First-principles data

Calculations on Si solute at the Σ = 7 (111) twist boundary in face-centred cubic Cu (areal solute density 0.86 atoms/nm²) with RPBE (remark: the same calculation in r2SCAN missed its lab check) yield a strongest-binding-site segregation energy, relative to the most stable site in bulk Cu (negative if bound) of -0.09 eV.
With PBEsol, we obtain for diffusion of Zn in the plane of the coincidence interface of Cu(111) with Si-terminated 3C-SiC(111) (13:9 surface unit cells, twist angle 13.9°, in-plane strain in SiC of -1.4% and -1.4%) (remark: the same calculation in r2SCAN missed its lab check; an idealized interface) a segregation energy, E_seg, with respect to the most stable bulk site in Cu (negative for attraction) of 0.00 eV.